Computed values

| crystal | case | functional | remark | kinetic energy of the slab (at 1.2 fs) [eV] | kinetic energy of the slab (at 7.1 fs) [eV] | kinetic energy of the slab (at 13 fs) [eV] | kinetic energy of the slab (at 19 fs) [eV] | kinetic energy of the slab (at 26.9 fs) [eV] | kinetic energy of the slab (at 31.4 fs) [eV] |
|---|---|---|---|---|---|---|---|---|---|
| β-Si₃N₄(0001) with 6.0 NH₂ and 6.0 NH groups per nm², F-substituted at 4.0 NH₂ sites per nm² | one impact of a neutral 25 eV Ar atom, incidence ⊥ surface, F 1.43 Å off the incident axis at depth 0.2 Å, H 1.64 Å off it at depth 0.8 Å, slab T = 0 K, depth from the top host atom (+ below, − above) | r2SCAN molecular dynamics | one trajectory, not a mean | 0.00 | 0.00 | 0.03 | 0.75 | 4.77 | 7.44 |